Calculated properties

Q: What does LAK give for divanadium nitride (V2N) (R-3m, rhombohedral)?
A: The density of states N(E) averaged over approximately EF ± 0.2 eV is 0.715 states/eV per atom and the Fermi velocity averaged over the Fermi surface is 3.282 10⁵ m/s.